## Cd4Se3Te (Pc), P substituting for Se (site 1 of 3), 1 in 12
r²SCAN results
substitution energy: 2.3 eV

## InSb$_2$S$_4$F, Mg incorporated on the Sb sublattice (5-fold site) in a sheet, substitution level 1/8
r2SCAN+D3(BJ)-ATM results
substitution energy: -1.6 eV

## Ti$_2$Te (I4/mmm, no. 139), Hf incorporated on the Ti sublattice, substitution level 1/18
HSE06 results
substitution energy: 0.4 eV

## AgInZrTe$_3$ (P$\bar{1}$, no. 2), S incorporated on the Te sublattice (3-fold site), substitution level 1/18
r2SCAN-L results
remark: doubtful: it includes the strain energy of another functional's geometry
substitution energy: -0.7 eV